1. CrFe3B3 (No. 62): DFT (r2SCAN) D_calc 6.85 g/cm³, decomposition energy (negative if stable) 45 meV/atom, cohesive energy per atom 5.41 eV per atom, N(EF) 0.41 per eV per atom
2. cubic Y2O3 (Ia-3): DFT (r2SCAN) D_calc 5.02 g/cm³, decomposition energy (negative if stable) -550 meV/atom, cohesive energy per atom 7.22 eV per atom; vs observed: density 5.03 g/cm³ (cubic, theoretical density), cohesive energy 7.257 eV per atom (heats of formation)
3. Ni2Pd3 (No. 123): DFT (r2SCAN) total magnetic moment per atom 0.50 μB/atom
4. BeB10C4 (No. 5), (201) surface plane: DFT (r2SCAN) specific surface energy 2.76 J/m²
5. δ-aluminum oxyhydroxide (No. 31): hybrid DFT (HSE06) total magnetic moment per atom 0.00 μB/atom
6. In2MoO6 (No. 15): r²SCAN+rVV10 D_calc 6.34 g/cm³, decomposition energy (negative if stable) 3 meV/atom, cohesive energy per atom 5.14 eV per atom
7. ZrTa3Mn4 (No. 229), double counting: fixed, bands: r2scan, kelvin: 600: r²SCAN+DMFT at 600 K with a fixed double counting, paramagnetic DMFT spectral gap in the paramagnetic state 0.0 eV
8. ordered HfNbMn3Ga0.5Al0.5 (No. 160): DFT (r2SCAN) D_calc 8.65 g/cm³, decomposition energy (negative if stable) 19 meV/atom, cohesive energy per atom 4.52 eV per atom, N(EF) 0.61 per eV per atom
9. SrCaAlNbO6 (R3): hybrid DFT (HSE06) theoretical Eg 4.82 eV
10. gallium selenide (GaSe) (No. 138): r²SCAN+rVV10 formation energy from the elements -0.53 eV per atom; vs observed: GaSe (phase not stated): formation enthalpy -146.4 kJ/mol (298 K)
11. RbN (No. 71): DFT (r2SCAN) theoretical Eg 0.72 eV
12. Al2NbVTe6 (P-1): r²SCAN+rVV10 D_calc 5.67 g/cm³, decomposition energy (negative if stable) 119 meV/atom, cohesive energy per atom 3.86 eV per atom
13. CaCo2B2N (I4/mmm): the RPA on the volume (on r²SCAN's orbitals) RPA atomic volume 10.48 Å³/atom
14. Hf2Ni9Ge (P4/mmm), (101) surface, no spin: DFT (r2SCAN) specific surface energy 2.52 J/m²
15. ZrGe3 (No. 51): DFT (r2SCAN) V/N 19.1 Å³/atom
16. TiTa2AgZnSn2Ge (No. 8): DFT (r2SCAN) (remark: the magnetic order is undecided) total magnetic moment per atom 0.01 μB/atom
17. silicon diselenide (SiSe2) (No. 122): hybrid DFT (HSE06) theoretical minimum direct energy gap 3.33 eV, D_calc 1.95 g/cm³, decomposition energy (negative if stable) 16 meV/atom; vs observed: SiSe2 (Ibam): density 3.65 g/cm³
18. Na3SiB3O8 (No. 81): DFT (r2SCAN) formation energy from the elements -2.48 eV per atom
19. BaPbZr2O6 (No. 26): hybrid DFT (HSE06) theoretical Eg 4.97 eV
20. copper oxysulfate (Cu2O(SO4)) (No. 141): r²SCAN+U D_calc 4.55 g/cm³, decomposition energy (negative if stable) 57 meV/atom; vs observed: Cu2O(SO4) (dolerophanite, C2/m): density 4.171 g/cm³ (298 K, X-ray diffraction)
21. NiBO2 (I-42d): r²SCAN+U D_calc 5.28 g/cm³, decomposition energy (negative if stable) 392 meV/atom
22. silver gallium oxide (AgGaO2) (No. 122): derived from AFQMC on cohesion (with the RPA's size correction) correlation energy contribution to cohesion 1.81 eV per atom
23. Zr6MnTe2 (No. 189): DFT (r2SCAN) formation energy from the elements -0.55 eV per atom
24. Ca3MnAsF5 (No. 164): r²SCAN+U D_calc 3.57 g/cm³
25. HfTa2CoB3 (No. 63), (010) surface plane: DFT (r2SCAN) specific surface energy 3.09 J/m²
26. PrB2O4Cl (No. 2): hybrid DFT (HSE06) (remark: 4f levels left out) theoretical Eg 6.64 eV
27. MgHf2Ta2C2 (No. 139): DFT (r2SCAN) total magnetic moment per atom 0.00 μB/atom
28. KCo3Os4O12 (No. 204): DFT (r2SCAN) elastic shear modulus 81 GPa, Young's modulus (Y) 217 GPa
29. LaTiSbS6 (No. 182): r²SCAN+rVV10 theoretical Eg 0.65 eV
30. MgZnBi (No. 164), (10-12) surface plane: r²SCAN+rVV10 specific surface energy 0.49 J/m²
31. AlBSF4 (No. 2): r²SCAN+rVV10 total magnetic moment per atom 0.00 μB/atom
32. GaSiSb (No. 31): r²SCAN+rVV10 D_calc 4.80 g/cm³, decomposition energy (negative if stable) 72 meV/atom, cohesive energy per atom 3.61 eV per atom